Computed values

1. AuCu5 (P-62m): r2SCAN meta-GGA lattice constant a 4.527 Å, lattice constant c 4.246 Å, density 11.34 g/cm³, mean distance to the nearest neighbour 2.576 Å
2. SnNiAg2S4 (#82): GGA-PBEsol volume 21.2 Å³/atom
3. TiTe2 (P63mc): MS-B86bl density of states within about 0.2 eV of the Fermi level 0.439 states/eV per atom
4. Zn2Hg3S5 (#160), +2% equibiaxial strain in (11-20), other strain components zero: HSE06 hybrid DFT theoretical smallest direct gap 0.885 eV, energy relative to the unstrained cell 8.127 meV/atom, mean in-plane stress, positive in tension 2.746 GPa